According to r²SCAN+D3(BJ), Ga8Se5S3 [P3m1] (+2% biaxial strain in the (0001) plane) has a strain energy per atom of 7.258 meV per atom and a mean in-plane normal stress in the tension-positive convention of 2.430 GPa.

According to vdW-DF-cx, CdPbSn2S4 [No. 65] has a ΔEf of -0.74 eV per atom.

At the HSE06 level, LN-type TiZnO3 (sheared by +0.75% between the [0001] and [1-100] axes) shows a calculated Eg of 4.61 eV. When unstrained TiZnO3 (R-3) is measured, the band gap is 3.06 eV.

At the vdW-DF-C09 level, Sn2ZnCdK4 [No. 12] (ordered, space group C2/m, 33% unlike pairs) (remark: doubtful: it includes the strain energy of another functional's geometry) shows a ΔEf of -0.22 eV per atom.

According to HSE06, PtAs [P63/mmc] has a bulk modulus B of 153 GPa.

At the SevenNet-l3i5 (machine-learned potential) level, Al4Co5Ti [No. 123] (uniaxially strained by +2% along [110]) shows a V/N of 12.0 Å³/atom.

At the r²SCAN+rVV10 level, Hg2CdMg2Te5 [No. 21] shows a V/N of 34.1 Å³/atom.

At the HSE06+D3 level, SeS [No. 1] (+1% isotropic strain within the (001) plane) shows a calculated lowest direct bandgap of 3.111 eV, a strain energy per atom of 0.080 meV per atom and a mean in-plane normal stress in the tension-positive convention of 0.117 GPa.

According to PET-OMat-S (machine-learned potential), GaInCuAgSe4 [No. 82] (+1% isotropic strain within the (100) plane) has a strain energy per atom of 0.834 meV per atom and a mean in-plane normal stress in the tension-positive convention of 0.512 GPa.

According to r²SCAN, YAlCo [No. 62] has a ΔEf of -0.39 eV per atom.

At the HSE06 level, C10H22MnN4O16P4 [No. 2] (at 7.5 GPa) shows a largest on-site spin moment of 4.362 μB.

At the GGA-PBEsol level, Al6Te2S [C2/m] (on the lattice of Sc6Te2S) shows a DOS within ~0.2 eV of EF of 0.383 states/eV per atom.

At the r²SCAN level, Al3Co2Mn [No. 139] (remark: doubtful) shows a bulk modulus B of 107 GPa.

At the GGA-PBEsol level, Mn3CoFe2 [No. 10] shows a min. Mn–1NN distance of 2.416 Å and a longest Mn–X distance (X = first-shell neighbor) of 2.446 Å.

At the GGA-PBEsol level, TaLaN2O [No. 69] (uniaxially strained by -3% along [100]) (remark: doubtful) shows a conduction-band effective mass of 0.21 m0.

At the PET-OMAD-S+D3(BJ) (machine-learned potential) level, Cs2BaTe2 [Ibam] shows a ΔEf of -1.18 eV per atom.